Simulation summary

Compound, Symmetry, Method, Remark, Enthalpy of formation [eV per atom]
Pt4Sn, "I4/m, No. 87", HSE06, doubtful: it includes the strain energy of another functional's geometry, -0.34
AgGaSn2, "P4/mmm, No. 123", r2SCAN, -, 0.18
Ag2SiSe3, "Cmc21, No. 36", revTPSS, doubtful: it includes the strain energy of another functional's geometry, -0.17
Mg4Nb4Fe3RuNi4, "P-43m, No. 215", r2SCAN, -, 0.03
YHBrI, "P63mc, No. 186", LDA, doubtful: it includes the strain energy of another functional's geometry, -1.70
NbW5CN5, "Pm, No. 6", HSE06, -, -0.29
KRuO3, R-3m, r2SCAN, -, -1.38
Co3Pd3HfGe4, "Pm, No. 6", PET-OMat-S (machine-learned potential), -, -0.39
Pb4Sn2S3Se3, Cm, LDA, doubtful: it includes the strain energy of another functional's geometry, -0.50
Ag5SF4, "I4/m, No. 87", SevenNet-0 (machine-learned potential), -, -0.82
CoGa2Al6, "P-62m, No. 189", LDA, doubtful: it includes the strain energy of another functional's geometry, -0.21
La2Cu2SO3, "R-3m, No. 166", PBEsol, -, -1.80
Ti5Sb, "Cmmm, No. 65", r2SCAN+SOC, doubtful: it includes the strain energy of another functional's geometry, -0.27
La3Ir, "Pnma, No. 62", r2SCAN, -, -0.53
YScInAl, "F-43m, No. 216", PBEsol, -, -0.45
In2Ga2AlP4Sb, "Pm, No. 6", r2SCAN, -, -0.38
Ni3Fe, "P4/nmm, No. 129", r2SCAN+rVV10, doubtful: it includes the strain energy of another functional's geometry, -0.02
YNi2Zn4, "P42/mnm, No. 136", HSE06, doubtful: it includes the strain energy of another functional's geometry, -0.35
Co4Pd3Pt2Ni4, "Cm, No. 8", PET-OMat-S (machine-learned potential), -, 0.01
K4OBr2, I4/mmm, MACE-MPA-0 (machine-learned potential), -, -1.58
LaIr2O6, "P-31m, No. 162", HSE06, doubtful: it includes the strain energy of another functional's geometry, -1.50
Pd2NiAu, "R-3m, No. 166", SevenNet-0 (machine-learned potential), -, 0.04
NiIn3, "P42/mnm, No. 136", SevenNet-0 (machine-learned potential), -, -0.13
Li2Mn3Te4, Cm, PET-OMat-S (machine-learned potential), -, -0.37
Pb4SSe3, "Pmm2, No. 25", r2SCAN+rVV10, -, -0.68
Pt10ZnHgAl4, "Immm, No. 71", r2SCAN, -, -0.72
Mg2Cd3SeSTe3, C2221, HSE06, -, -0.81
Sc4Co2Cu, "R-3m, No. 166", MS-PBEl, doubtful: it includes the strain energy of another functional's geometry, -0.20
Sc4CuAuAg6, "I4mm, No. 107", PBEsol, -, -0.39
Ag4TeO4S, "P213, No. 198", r2SCAN, -, -0.76
IrAsTe, "Pca21, No. 29", r2SCAN+D3(BJ), -, -0.53
Cs4ClF3, "Pm-3m, No. 221", PBEsol, -, -2.43